Crystal, Space group, Case, Functional, Remark, Average displacement of first-nearest-neighbor atoms away from the defect site [Å], Largest host-atom relaxation distance [Å]
Ti2Mo8Ge3Si3, P1, "neutral Si vacancy (site 2 of 2), 32-atom cell", r2SCAN, -, -0.035, 0.162
tetragonal BaMg4Ge3, #123, "neutral V_Ge (5-fold site), 32-atom cell", r2SCAN, -, 0.000, 0.075
tetragonal BaLaMn2S5, #123, "neutral V_La, 36-atom cell", r2SCAN, not the ground state, 0.193, 0.367
tetragonal VAgAl2, #123, "neutral Ag_V, 32-atom cell", r2SCAN, -, 0.042, 0.099